Within r2SCAN+rVV10, SiH2Cl2 adsorbed on GaAs(100)-(2×2), ending in As-S pairs (coverage 0.78 per nm², intact) is found to have a closest-contact distance between adsorbate Cl and surface As atoms not bonded to each other of 3.64 Å, a largest Si-Cl bond length change, adsorbed minus free molecule of 0.012 Å and a largest Si-H bond length change, adsorbed minus free molecule of -0.004 Å.